First-principles data

Formula, Space group, Case, Theory, Theoretical E_gap [eV], experimental value
C8H6I4, P-1, at 4.5 GPa, HSE06+D3(BJ), 2.8, -
CuKRbAs, "P21/m, No. 11", -, hybrid DFT (HSE06), 1.8, -
Hg2Cd2Te3S, "P1, No. 1", -, HSE03, 0.6, -
AlInO3, "R3c, No. 161", -, GW (G0W0@r2SCAN), 4.5, -
Cs2Ge2Se5, "P21/c, No. 14", -, hybrid DFT (HSE06), 2.9, -
SrFeCr2O8, P-3m1, "+2% uniaxial strain along [11-20], other dimensions held", HSE12s, 0.0, -
MoTi2Ge6, "C222, No. 21", lattice parameters set to V2MoGe6 values, DFT (r2SCAN), 0.0, -
PbFI, -, sheet, HSE03, 3.0, -
NbC, P-6m2, -, HISS, 0.0, "NbC (phase not stated): band gap = 0 eV (a metal, no gap)"
Zn2HgCd2Te5, "I-4m2, No. 119", -, AM05, 0.6, -
GdAlH6, R-3m, -, hybrid DFT (HSE06), 2.7, -
rock-salt ZnTe, Fm-3m, -, AM05, 0.0, "ZnTe (cubic, F-43m): band gap = 2.26 eV (300 K)"